* Sc5CoAg4 (space group P4/mmm): r²SCAN lattice constant a 3.308 Å, lattice constant c 17.41 Å, density 6.233 g/cm³, mean distance to the nearest neighbour 2.896 Å, shortest distance between two atoms 2.780 Å
* BaPbTa2O6 (space group P4/mmm): r²SCAN volume 13.6 Å³/atom
* cubic IrSn₂ (space group #225), substitutional vanadium on the Sn site, on 1 of 16 sublattice sites: PET-OMat-S (machine-learned potential) substitution energy 0.33 eV
* trigonal Mg₂SeTe (space group #156): HSE06 theoretical smallest direct gap 2.646 eV
* rhombohedral Hf₄Ti₃N₇ (space group #160): vdW-DF2 density of states within about 0.4 eV of the Fermi level 0.377 states/eV per atom
* HfZrSSe₃, freestanding sheet: r2SCAN-L ionization energy 5.95 eV
* trigonal Zr₃RuZn₂ (space group #164), (101̄0)-oriented surface, 15.9 Å slab: GGA-PBEsol work function 3.72 eV
* trigonal Ta₂NbCN₂ (space group #156), substitutional W on the Nb site (WNb), on 1 of 4 sublattice sites: MACE-MPA-0 (machine-learned potential) substitution energy 1.05 eV